DFT results

Calculations on Mn2Fe3Co2 (space group Cm) (applied [010]–[001] shear of +5.4%) with PET-OMat-S (machine-learned potential) yield a strain energy of 7.413 meV per atom and a shear stress τ of 3.893 GPa.